MoSAt (F-43m, cubic); r2SCAN+rVV10; average net Bader charge per Mo atom 1.04 e; average net Bader charge per S atom -0.75 e; average net Bader charge per At atom -0.29 e
MnFe2(PO4)2·2H2O (P-1, triclinic); r2SCAN+U; n-type DOS effective mass 10 m_e; CB effective density of states at 300 K 8.5e+20 cm⁻³; spacing of the two lowest conduction bands in the spin channel of the CBM 0.00 eV; valence-band density-of-states effective mass 20 m_e; valence-band effective DOS at 300 K 2.2e+21 cm⁻³; VB1–VB2 splitting in the spin channel of the VBM 0.00 eV
MnCo3 (Fm-3m, cubic); DFT-r2SCAN; 3d-projected electron count per Mn site in the occupied bands 5.8; manganese 3d band centre (filled states only, Fermi level at zero) -2.40 eV; 3d-projected electron count per Co site in the occupied bands 7.7; cobalt 3d band centre (filled states only, Fermi level at zero) -3.00 eV
diphosphorus triselenide (P2_1/c, monoclinic); DFT-HSE06; computed lowest direct bandgap 2.64 eV; computed electronic band gap Eg with SOC included 2.47 eV
Nb5Ag (Cmmm, orthorhombic); DFT-r2SCAN; CIE L* 84; a* value 0.00; CIE b* 6; metric chroma C*ab 6
Ti3WAl2 (P4/mmm); DFT-r2SCAN; DOS at EF with SOC 0.49 per eV per atom; E_coh with spin-orbit coupling 5.10 eV atom⁻¹
BaHf2F11 (Ibam, orthorhombic); DFT-r2SCAN; average net Bader charge per Ba atom 1.79 e; average net Bader charge per Hf atom 2.94 e; average net Bader charge per F atom -0.70 e
phosphorus trioxide (P2_1, monoclinic); r2SCAN+rVV10 shifted to the HSE06 gap; direct absorption edge (α = 1 μm⁻¹) 4.25 eV; computed E_onset − Eg 0.09 eV; direct absorption edge (α = 10 μm⁻¹) 4.57 eV; direct contribution to the absorption coefficient at 589 nm 0.00 per μm; ideal solar cell efficiency η (thickness L = 0.5 μm, direct absorption) 0.0 %